Calculated properties

YFeB2 (Pnma) by r²SCAN → ΔHf -0.42 eV atom⁻¹
ScY3La2Te6 (C2/m) by r2SCAN+rVV10 → ΔHf -1.58 eV atom⁻¹
Ir2TiSr6O12 (C2/m) by r²SCAN → ΔHf -2.58 eV atom⁻¹
LaAlGe (lanthanum aluminum germanide) (P-6m2) by r²SCAN → ΔHf -0.79 eV atom⁻¹